| formula | system | method | remark | result |
|---|---|---|---|---|
| AbA BcB CaC AbA BcB CaC AbA BcB-stacked 8-layer MoS₂ | stacking notation starts at the bottom, capitals mark anions | optB86b-vdW | not checked against measurements | mean electrostatic potential at layer 2's atoms minus layer 1's (from the bottom) -50.4 mV; mean electrostatic potential at layer 3's atoms minus layer 2's (from the bottom) -59.4 mV; mean electrostatic potential at layer 4's atoms minus layer 3's (from the bottom) -59.5 mV; mean electrostatic potential at layer 5's atoms minus layer 4's (from the bottom) -59.8 mV; mean electrostatic potential at layer 6's atoms minus layer 5's (from the bottom) -59.5 mV; mean electrostatic potential at layer 7's atoms minus layer 6's (from the bottom) -59.7 mV |
| a 5-layer stack of BN in Ab Ca Ab Ca Ab stacking | sites lettered from the bottom, anions in capitals | DFT-LDA | not checked against measurements | mean electrostatic potential at layer 2's atoms minus layer 1's (from the bottom) -126.3 mV; mean electrostatic potential at layer 3's atoms minus layer 2's (from the bottom) 136.6 mV; mean electrostatic potential at layer 4's atoms minus layer 3's (from the bottom) -136.6 mV; mean electrostatic potential at layer 5's atoms minus layer 4's (from the bottom) 126.3 mV |
| 5-layer stack of WSe2 in AbA BcB CaC BcB CbC stacking | stacking notation starts at the bottom, capitals mark anions | rev-vdW-DF2 with spin-orbit coupling | not checked against measurements | mean electrostatic potential at layer 2's atoms minus layer 1's (from the bottom) -42.3 mV; mean electrostatic potential at layer 3's atoms minus layer 2's (from the bottom) -50.7 mV; mean electrostatic potential at layer 4's atoms minus layer 3's (from the bottom) 49.4 mV; mean electrostatic potential at layer 5's atoms minus layer 4's (from the bottom) -8.8 mV |
| 5-layer stack of WS2 in AbA BcB CaC AcA CaC stacking | stacking notation starts at the bottom, capitals mark anions | optB86b-vdW | not checked against measurements | mean electrostatic potential at layer 2's atoms minus layer 1's (from the bottom) -49.7 mV; mean electrostatic potential at layer 3's atoms minus layer 2's (from the bottom) -57.8 mV; mean electrostatic potential at layer 4's atoms minus layer 3's (from the bottom) -0.9 mV; mean electrostatic potential at layer 5's atoms minus layer 4's (from the bottom) -7.1 mV |